First-principles data

DD-PBE0 on HSE06 geometries gives Ti on Zr's site in monoclinic ZrO2 [P21/c] (charge -2, spin 1, about C1 symmetry, nucleus: Zr with 7 O at 1.98 to 2.32 Å, 3.93 Å from the atom with the most spin) (remark: hardly checked against measurements for such a metal; the isotropic part is numerically unsure by about 3 MHz; the isotropic part lacks core polarization) an isotropic component of the ⁹¹Zr hyperfine tensor of 1.62 MHz. HSE06 predicts that the Ga_{Hf} defect in HZO [Pc] (polar orthorhombic phase, Hf and Zr in alternate (001) planes, charge 0, spin 1/2, about C1 symmetry, nucleus: Zr with 7 O at 2.01 to 2.36 Å, 2.36 Å from the atom with the most spin) (remark: a lower, rearranged state exists; the isotropic part is numerically unsure by about 3 MHz; the isotropic part lacks core polarization) has an isotropic component of the ⁹¹Zr hyperfine tensor of 6.24 MHz.